Computed values

At the ωB97M-V/SMD//B3LYP-D4 with no outer waters level, the aqueous conversion of [Zn(C2H6O7P2)(H2O)4] (octahedral, singlet, ligand bound by 2 phosphoryl O, protonated at alcohol O and phosphoryl O ×2) to [Zn(C2H6O7P2)(H2O)4] (trigonal bipyramidal, singlet, ligand bound by 1 phosphoryl O, protonated at alcohol O and phosphoryl O ×2) (ligand, in any protonation state: 1-hydroxyethane-1,1-diphosphonate) (remark: not checked against measurements) shows a standard Gibbs energy change at 25 °C of 9.3 kJ/mol.

At the HSE06 on r2SCAN geometries level, a Zn atom (bonded to 4 O at 1.94 to 2.01 Å) in amorphous InGaZnO4 cooled from the melt at 270 K/ps (pristine, quenched model 5) (remark: such values missed their lab check; a learned potential made the glass) shows a quadrupole coupling C_Q of ⁶⁷Zn of 18.4 MHz.

According to rev-vdW-DF2//r2SCAN+rVV10, MoCl5 adsorbed on a full inhibitor layer of bis(dimethylamino)dimethylsilane (bound by SiMe2(NMe2)2 + H* → SiC4H12N* + C2H7N; 3.1 per nm²), less one molecule per cell, on amorphous Ta2O5 with 4.7 OH/nm² (simulation cell cross-section 1.27 nm²) (remark: not checked against measurements; one patch of a glass that a learned potential made; the adsorbed precursor is ionized, so this holds only at about one per cell; the slab has a lower form) has a molecular adsorption energy (negative if bound) of -0.85 eV.

According to B3LYP-D4/C-PCM, the second intermediate in the aqueous cleavage of the Si-O bond of Si(OSiH3)2(OCH3)-OSiH3 (a cluster model of SiO2) by HF with H3O⁺ (3 further explicit waters, etchant at 1 mol/L, its parts already together, associative path; at this point: adduct) has a Si-O distance (bond to the leaving group) of 2.018 Å, a Si-F distance (new bond) of 1.669 Å and an angle between the new bond and the bond to the leaving group of 177 degrees.

According to RPBE//rev-vdW-DF2, the reaction Ru(C6H6)(chd)* → Ru(C6H6)* + chd* on Ru(0001) precovered with 10.1 H per nm² (1.59 nm² cell, chd: 1,3-cyclohexadiene) (remark: the search may have missed a lower arrangement of the layer; only an estimate, as no saddle converged) has an energy of the transition state relative to the gas-phase reactant of 6.04 eV.

According to DFT-r2SCAN, Sb_Re at the (0001) I2 stacking fault in Re (rhenium) in #194 (remark: not checked against measurements; the reference site may not be converged) has a segregation energy (on the site nearest the fault plane, negative if bound) of 0.056 eV and a segregation energy (on the lowest site near the fault, negative if bound) of -0.062 eV.

At the PBEsol on rescaled r2SCAN geometries level, a free-standing 1.17 nm thick (110) film of Ta in Im-3m (5 atomic layers) (remark: this method missed its lab check on elements' work functions) shows a work function of 4.83 eV.

According to DFT-HSE06, Ni at an interstitial site in sapphire (aluminium oxide) (most stable geometry for each charge state) (remark: not checked against measurements) has a relaxation volume (charge +2, Fermi level at the valence band top) of 11.3 Å³ and a relaxation volume (charge +2, Fermi level at the conduction band bottom) of 27.7 Å³.

At the r2SCAN-D4//ωB97X-D3(BJ) level, the gas-phase dissociative ionization e⁻ + MoO2(Me-amd) → MoO(Me-amd)⁺ + O + 2 e⁻ (Me-amd: N,N'-dimethylacetamidinato) (remark: not checked against measurements) shows a thermochemical threshold energy at 0 K of 13.52 eV.

According to DFT-r2SCAN, a vacant Ga site complexed with a vacant N site in wurtzite gallium(III) nitride in #186 (q = 0) has a Bader charge of Ga (one atom 3.9 Å from the defect's centre) of 1.62 e, a Bader charge of Ga (one atom 4.0 Å from the defect's centre) of 1.62 e and a Bader charge of N (one atom 4.0 Å from the defect's centre) of -1.60 e.

At the DFT-PBEsol level, polar orthorhombic (Pca21) Hf0.5Zr0.5O2 with La on 6.25% of the cation sites, Ge on 3.12% of the cation sites and compensating vacancies on 1.56% of the O sites (stress-free, one quasi-random Zr15Hf14La2GeO63 cell, uniform polarization reversal with oxygen crossing the cation planes, through Pbcm) (remark: not checked against measurements) shows a switching barrier of 139.8 meV per formula unit, an energy of the reversed state relative to the start, with the dopants left in place of 30.7 meV per formula unit and a spontaneous polarization (half the charge switched along c) of 69.3 μC/cm².

According to LAK on r2SCAN geometries, heavily phosphorus-doped SiGe (F-43m, 1.5×10²¹ dopant atoms/cm³ on 6.25% of the germanium sites) (ordered alloy, periodically repeated neutral dopants, lattice constants fixed at the undoped r2SCAN values, no SOC) (remark: not checked against measurements) has a band velocity relative to the undoped band's (corrected for the array's band folding, at the Fermi surface) of 0.98, a spectral weight kept by the unfolded band (at the Fermi surface) of 93 %, a share of the band on P (at the Fermi surface) of 7.2 % and a share of the band on the replaced atom before doping (at the Fermi surface) of 3.3 %.

According to RPBE, C at the Cu/TaN coincidence phase boundary, (111) plane of Cu against the N-terminated (0001) plane of WC-type TaN (area per solute 0.66 nm², supercell with 4:3 surface cells, rotation angle 30°, in-plane strains in TaN of -0.6% and -0.6%) (remark: the same calculation in r2SCAN missed its lab check; an idealized interface, with no sites tried inside the TaN; the fracture surfaces are metastable) has a Rice-Wang change in the work of separation per solute atom (negative if embrittling) (solute on the Cu fracture surface) of 0.13 eV.

According to PBE0-D3(BJ), the gas-phase reaction Al(CH3CH(CH2)CH3)2Cl → AlH(CH3CH(CH2)CH3)Cl + CH3C(CH2)CH3 (remark: the same calculation in ωB97M-V missed its lab check on main-group barriers; the saddle lies below the separated products) has an activation enthalpy at 298 K (one step) of 104.5 kJ/mol and an activation entropy at 298 K and 1 bar (one step) of -14 J/(mol K).

At the ωB97X-D3(BJ) level, gaseous Cu(NMe2)⁻ (doublet, anion of: (dimethylamido)copper) shows a Cu-N distance of 1.901 Å.

At the transition-state theory on r2SCAN+rVV10 level, the etch step (*Si)2(*SiH)Si(OH) + HF(g) → (*Si)(*SiH)SiF(OH) + *SiH (HF breaking the Si-Si back bond) on Si(100)-(2×1) with one OH and one H on each dimer, all OH on the same side of the dimer row (1.18 nm^2 surface supercell) (remark: this method missed its lab check on barriers) shows a log10 of the rate of crossing the barrier in s⁻¹ (from the gas at 1 Torr, per free site, 250 °C) of -6.7, a log10 of the rate of crossing the barrier in s⁻¹ (from the gas at 1 Torr, per free site, 600 °C) of -2.7, a log10 of the rate constant of crossing the barrier in s⁻¹ (from the adsorbed state, 25 °C) of -15.4, a log10 of the rate constant of crossing the barrier in s⁻¹ (from the adsorbed state, 250 °C) of -3.1 and a log10 of the rate constant of crossing the barrier in s⁻¹ (from the adsorbed state, 600 °C) of 3.4.